Simulation summary

| crystal | symmetry | system | theory | remark | result |
|---|---|---|---|---|---|
| GeScSbSe | P3m1 | - | rVV10 | - | energy of formation -0.6 eV per atom |
| Ag2Ga2S3Te | C2 | - | HSE06 | - | shortest distance from Te to its first shell of neighbours 2.592 Å; longest distance from Te to its first shell of neighbours 2.780 Å |
| Zn3Ga | I4/mmm | - | HSE06 | - | density of states within about 0.2 eV of the Fermi level 0.251 states/eV per atom; mean Fermi velocity 16.26 10⁵ m/s |
| MnCoZn4 | P4/mmm | - | PBEsol+DMFT | - | theoretical band gap 0.0 eV |
| CaZnSn | P63mc | 1 GPa | LDA | without LO-TO splitting | top optical phonon 238 cm⁻¹ |
| Li2HgSiSe2Te2 | Fmm2 | +2.4% shear strain between [010] and [100] | HSE06 | - | mean distance to the nearest neighbour 2.464 Å; shortest distance from Hg to its first shell of neighbours 2.785 Å; longest distance from Hg to its first shell of neighbours 2.820 Å |
| CsKSn2O3 | C2 | - | r2SCAN+rVV10 | - | theoretical band gap 1.6 eV |
| PtCuAgSb | F-43m | - | SevenNet-0 (machine-learned potential) | doubtful: the cell is unstable against strain in DFT | elastic constant C11 104.6 GPa; elastic constant C12 125.1 GPa; elastic constant C44 17.50 GPa |